Calculated properties

According to GGA-PBEsol, Ce substituting for Gd in Gd2BiO2 (I4/mmm) (10% Ce) has an average DOS within approximately ±0.4 eV of the Fermi level of 0.629 states/eV per atom, a M_tot per cell of 62.89 μ_B and a maximum site-projected spin moment of 6.752 μ_B.

At the r²SCAN level, Ti substituting for Hf in Hf6CN (P-31c) (1 in 24) shows a substitution energy E_sub of 0.1 eV.

At the GGA-PBEsol level, a neutral tantalum monovacancy (V_{Ta}) in Zn₂RhTa (P4mm) (32 atoms/cell) shows an average DOS within approximately ±0.4 eV of the Fermi level of 0.486 states/eV per atom.

According to GGA-PBEsol, antimony on a lattice site (Sb_{Pd}) in Pd (palladium) (Fm3̄m) (substitution level 1/27) has a substitution energy E_sub of -2.1 eV.

According to r2SCAN+rVV10, Sb substituting for Se (next to 3 Zr) in ZrSn3S6Se2 (P3m1) (1 in 6) (remark: doubtful: the moment doesn't fit the electron count, so bands are partly filled on this k-mesh) has a M_tot per cell of 0.750 μ_B and a maximum site-projected spin moment of 0.252 μ_B.

According to r2SCAN+rVV10, a chromium atom occupying a molybdenum lattice site (Cr_{Mo}) (site 2 of 3) in Mo₃WS₂Se₆ (Pm) (substitution level 1/6) has a unit cell dimension a of 5.638 angstrom, a lattice constant b of 3.259 angstrom, a c-axis lattice parameter of 12.97 angstrom, a mean distance between the dopant and its 6 nearest neighbours of 2.443 angstrom and a relative variation of the volume per atom of -0.949 %.

According to HISS, PdRh₂Si₂ (P4/mbm) has an average DOS within approximately ±0.2 eV of the Fermi level of 0.278 states/eV per atom.

According to DFT-LDA, a neutral N vacancy (site 4 of 6) in ScAl2N3 (P3m1) (48-atom cell, from the pure elements) (remark: doubtful: it includes the strain energy of another functional's geometry) has a ΔEf of 5.7 eV.

At the GGA-PBEsol level, a neutral niobium monovacancy (V_{Nb}) (next to 6 Mn, 6 Nb and 2 Ru) in RuMn₅Nb₆ (Immm) (24 atoms/cell) shows an average DOS within approximately ±0.4 eV of the Fermi level of 0.756 states/eV per atom.

At the HSE level, B substituting for C (site 2 of 3) in Ti4W4C5 (R3m) (1 in 10) shows an average DOS within approximately ±0.4 eV of the Fermi level of 0.299 states/eV per atom.

At the OFR2 level, Ir substituting for Nb in L12 NbRu3 (Pm-3m) (1 in 8) shows an average DOS within approximately ±0.4 eV of the Fermi level of 1.058 states/eV per atom.

According to HSE, an iron atom occupying a copper lattice site (Fe_{Cu}) in In₅Cu (I4/mcm) (substitution level 1/4) has a degree of spin polarisation around EF of -3.03 %, a M_tot per cell of 1.979 μ_B and a maximum site-projected spin moment of 2.843 μ_B.